Calculated properties

DFT-PBE predicts that Si (Ia-3) has a bulk modulus of 84 GPa. Experimentally, Si (Ia-3) has a bulk modulus of 117 GPa (Si-III (bc8), pressure derivative fixed at 5, compression).